Calculated properties

Task: estimate the GGA-PBEsol result for the (010) surface plane of PdSeS (space group P2_12_12_1) (5.8 Å thick layer).
Answer: surface energy γ 0.42 J m-2

Q: What does GGA-PBE give for the (001) surface plane of MnP-type chromium phosphide (space group Pnma) (11.9 Å thick layer) (remark: doubtful)?
A: The surface energy γ is 2.09 J m-2.

Task: estimate the r²SCAN result for the (010) surface of Li2PdO2 (space group Immm) (3.8 Å film).
Answer: surface energy γ 0.72 J m-2

Q: What does PET-MAD-S 1.6 (machine-learned potential) give for the (100) surface of In2BP2As (space group I-4m2) (7.6 Å film)?
A: The surface energy γ is 0.47 J m-2.

Q: What does GGA-PBE give for the (001) surface plane of β-molybdenum monoboride (7.7 Å thick layer) (remark: doubtful: it includes the strain energy of another functional's geometry)?
A: The surface energy γ is 3.46 J m-2.

Task: estimate the rigid-ion Morse (force field) result for the (010) surface plane of lithium metatitanate (Li2TiO3) (space group C2/c) (12.8 Å thick layer).
Answer: surface energy γ 2.12 J m-2

Q: What does rigid-ion Morse (force field) give for the (010) surface plane of zinc silicate (Zn2SiO4) (space group Pbam) (9.4 Å thick layer)?
A: The surface energy γ is 1.62 J m-2.

Q: What does PET-MAD-S 1.6 (machine-learned potential) give for the (11-20) surface plane of AlGaAsSb (space group R3m) (8.4 Å thick layer)?
A: The surface energy γ is 0.65 J m-2.

Task: estimate the EAM (force field) result for the (110) surface plane of L10 CuAu (8.2 Å thick layer).
Answer: surface energy γ 1.41 J m-2

Task: estimate the GGA-PBEsol result for the (001) surface plane of wolframite-type zinc tungstate (5.0 Å thick layer) (remark: doubtful: it includes the strain energy of another functional's geometry).
Answer: surface energy γ 0.80 J m-2

Task: estimate the GGA-PBE result for the (0001) surface plane of lutetia (Lu2O3) (space group P-3m1) (5.6 Å thick layer) (remark: doubtful: it includes the strain energy of another functional's geometry).
Answer: surface energy γ 0.52 J m-2

Q: What does r²SCAN give for the (100) surface of TiTaSi4 (space group C2/m) (6.8 Å film)?
A: The surface energy γ is 1.59 J m-2.